Computed values

formula	case	theory	remark	thermodynamic transition level +1/0 above the valence band edge for -2% biaxial strain on (001), in the most stable defect orientation [eV]	thermodynamic transition level +1/0 above the valence band edge for +2% biaxial strain on (001), in the most stable defect orientation [eV]	thermodynamic transition level (+1/0) relative to the valence band maximum, uniaxial stress along [110] giving -1% strain, energetically preferred orientation [eV]
β-carborundum	point defect Sc<sub>Si</sub>, in its lowest form at each charge	HSE	the spin is unsure; a charge isn't stable at this strain; not checked against measurements	-0.001	-0.085	-0.016